Simulation summary

- ZrTa2C3 in P-3m1, +1.6% uniaxial strain along [0001]: r2SCAN lowest optical phonon at the zone centre (negative if imaginary) 91.21 cm⁻¹